Within WC, WC-type tungsten mononitride is found to have a density of states within about 0.2 eV of the Fermi energy of 0.526 states/eV per atom and a mean Fermi velocity ⟨v_F⟩ of 6.940 10⁵ m/s.